First-principles data

AgSbS16F6 (space group C2/c), at 0.5 GPa by rVV10 (remark: without LO-TO splitting) -> highest zone-center phonon 591 cm-1
Zn4NiAuGa2 (space group P4/mmm) by SevenNet-l3i5 (machine-learned potential) (remark: without LO-TO splitting) -> highest zone-center phonon 221 cm-1